Calculated properties

## NiPO3 (space group R3m)
DFT-PBEsol results
density: 4.021 g/cm³
mean distance to the nearest neighbour: 1.718 Å
lattice constant a: 5.249 Å

## NaLiNb2Se6 (space group R3)
DFT-PBE results
density: 4.757 g/cm³
mean distance to the nearest neighbour: 2.512 Å
lattice constant a: 6.857 Å
lattice constant c: 17.73 Å
mean distance from the Se site to its first shell of neighbours: 2.447 Å